Formula	Symmetry	Case	Functional	Remark	Result	observed
Rh5Al3	Cmmm	on the lattice of Pd5Al3	DFT-PBEsol	-	mean density of states in a window of roughly ±0.2 eV centred on EF 0.851 states/eV per atom	-
Sr2TaNO3	Immm	-	PET-MAD-S 1.6 (machine-learned potential)	-	average volume per atom 14.7 Å3/atom	-
Mg4Rh8Al3Si	Pm-3m	-	SevenNet-l3i5 (machine-learned potential)	-	average volume per atom 14.1 Å3/atom	-
Ir5CoAl4	P4/mmm	at p = 10 GPa	DFT-r2SCAN	-	magnetic moment per atom 0.28 Bohr magnetons per atom	-
C16H11ClO	P1	-	HISS	doubtful	average electron effective mass 5.20 m_0	-
rock-salt ZrN	-	-	DFT-HSE06	-	B0 275 GPa	bulk modulus = 249 GPa (cubic rocksalt)
Pb2I3Br	P-3m1	-	optB88-vdW	-	average volume per atom 36.6 Å3/atom	-
LuPd3Au	P1	P1 chemical order, 44% hetero-pairs	DFT-r2SCAN	-	mean density of states in a window of roughly ±0.4 eV centred on EF 0.483 states/eV per atom; energy relative to the Cm ordering 5.925 meV per atom	-
La2Co2SiGeP2	P21/m	NM calculation	DFT-PBEsol	-	mean density of states in a window of roughly ±0.4 eV centred on EF 0.622 states/eV per atom; energy relative to the ferromagnetically initialized state 0.00 meV per Co atom	-
ZrTaSn2S8	P2/m	-	HSE06+D3(BJ)	-	theoretical Eg 0.00 eV	-
MnSe	P63/mmc	-	WC	not the ground state	mean density of states in a window of roughly ±0.2 eV centred on EF 0.805 states/eV per atom; average Fermi velocity 3.841 10⁵ m/s; DOS spin polarization near EF -8.25 %; largest on-site spin moment 3.628 μB	-
Cu3AsS3Se	Cm	-2.25% biaxial strain in (010), no Poisson relaxation	DFT-HSE06	doubtful	theoretical Eg 0.60 eV	-